DFT results

Formula	Space group	Theory	Polycrystalline transverse sound velocity [km s⁻¹]	Debye temperature Θ$_{D}$ from the average sound velocity [K]
Ga2AlBAs4	P-42m	r2SCAN	3.414	412.3